Calculated properties

Ti$_3$Ni$_2$ (P4/mmm, no. 123), (101) face, 8.7 Å film
functional: PET-OMat-S (machine-learned potential)
γ$_{surf}$: 2.00 J/m^2

Ta3Nb2VC6 (C2/m), (010) surface, 9.3 Å film
functional: PBEsol
γ$_{surf}$: 3.52 J/m^2

CaScB$_4$ (P6/mmm, no. 191), (11$\bar{2}$0) face, 4.8 Å film
functional: LDA
remark: doubtful: it includes the strain energy of another functional's geometry
γ$_{surf}$: 2.56 J/m^2

BaCdOPo (P6$_3$mc, no. 186), (11$\bar{2}$0) face, 4.5 Å film
functional: r2SCAN+D4
remark: doubtful: it includes the strain energy of another functional's geometry
γ$_{surf}$: 0.37 J/m^2

CdZn$_4$Te$_5$ (I$\bar{4}$, no. 82), (100) face, 19.4 Å film
functional: PET-OMat-S (machine-learned potential)
γ$_{surf}$: 0.45 J/m^2

SrLa$_2$ (P$\bar{3}$m1, no. 164), (10$\bar{1}$0) face, 6.6 Å film
functional: r2SCAN
γ$_{surf}$: 0.65 J/m^2

Sc$_6$RuCo (I4/mmm, no. 139), (100) face, 8.9 Å film
functional: HSE06
remark: doubtful: it includes the strain energy of another functional's geometry
γ$_{surf}$: 1.43 J/m^2

WCo$_3$Al$_2$ (P4/mmm, no. 123), (110) face, 3.9 Å film
functional: optPBE-vdW
remark: doubtful: it includes the strain energy of another functional's geometry
γ$_{surf}$: 2.50 J/m^2

YInSnBr$_6$ (P312, no. 149), (11$\bar{2}$0) face, 14.8 Å film
functional: PBEsol
γ$_{surf}$: 0.18 J/m^2

SnGe$_3$S$_2$Se$_2$ (R3m, no. 160), (11$\bar{2}$0) face, 7.8 Å film
functional: PET-OMat-S (machine-learned potential)
γ$_{surf}$: 0.19 J/m^2

GaAlP$_2$ (R$\bar{3}$m, no. 166), (11$\bar{2}$0) face, 7.7 Å film
functional: HSE06
γ$_{surf}$: 0.95 J/m^2

Ga$_6$P$_5$As (P31m, no. 157), (10$\bar{1}$0) face, 5.8 Å film
functional: r2SCAN
γ$_{surf}$: 0.85 J/m^2

Ag$_2$AsS$_3$ (Imm2, no. 44), (010) face, 17.1 Å film
functional: PBEsol
remark: doubtful
γ$_{surf}$: 0.24 J/m^2

MgPdAuZn (F$\bar{4}$3m, no. 216), (110) face, 8.8 Å film
functional: rMS-RPBEl
remark: doubtful: it includes the strain energy of another functional's geometry
γ$_{surf}$: 0.99 J/m^2

NiRhF$_6$ (P312, no. 149), (11$\bar{2}$0) face, 9.5 Å film
functional: r2SCAN
remark: doubtful: it includes the strain energy of another functional's geometry
γ$_{surf}$: 1.18 J/m^2

ZnTa2O6 (Imm2), (100) surface, 5.6 Å film
functional: r2SCAN+rVV10
γ$_{surf}$: 1.11 J/m^2

Hg$_2$ZnSTe$_2$ (I$\bar{4}$m2, no. 119), (100) face, 8.7 Å film
functional: r2SCAN+D3(BJ)-ATM
γ$_{surf}$: 0.29 J/m^2

IrSn$_4$ (P4/nbm, no. 125), (100) face, 6.3 Å film
functional: PBEsol
γ$_{surf}$: 0.69 J/m^2

YB$_2$C$_2$ (I4/mcm, no. 140), (101) face, 8.5 Å film
functional: PBEsol
γ$_{surf}$: 1.85 J/m^2

ZrCoC (P$\bar{6}$2m, no. 189), (10$\bar{1}$0) face, 10.3 Å film
functional: r2SCAN
γ$_{surf}$: 2.30 J/m^2

iridium tetrafluoride (Fdd2, no. 43), (100) face, 14.0 Å film
functional: PBEsol
γ$_{surf}$: 0.60 J/m^2

V$_2$WCr$_3$ (Cmmm, no. 65), (100) face, 6.2 Å film
functional: HSE06
remark: doubtful: it includes the strain energy of another functional's geometry
γ$_{surf}$: 3.63 J/m^2

HfPdAgAl (F$\bar{4}$3m, no. 216), (110) face, 6.8 Å film
functional: optB86b-vdW
remark: doubtful: it includes the strain energy of another functional's geometry
γ$_{surf}$: 1.67 J/m^2

Sr2Sb (I4/mmm), (100) surface, 9.9 Å film
functional: r2SCAN
γ$_{surf}$: 0.49 J/m^2